ordered WS<sub>1.5</sub>Se<sub>0.5</sub> [P3m1], -2.4% isotropic strain within the (0001) plane by PBE+D3(BJ) => total (electronic + ionic) dielectric constant 12
wurtzite GaP [P63mc], +2.4% uniaxial strain along [11-20] by r2SCAN => total (electronic + ionic) dielectric constant 11 [measured: unstrained GaP (cubic, F-43m): static permittivity 11.1]
ordered In<sub>0.25</sub>Ga<sub>0.75</sub>Se<sub>0.25</sub>S<sub>0.75</sub> [P3m1], uniaxially strained by -3% along [0001], zero transverse strain by PBE+D3(BJ) (remark: doubtful) => total (electronic + ionic) dielectric constant 10
ordered Hf<sub>0.25</sub>Ti<sub>0.25</sub>Zr<sub>0.5</sub>O<sub>2</sub> [I-42m], +0.75% isotropic strain within the (001) plane by PBEsol => total (electronic + ionic) dielectric constant 41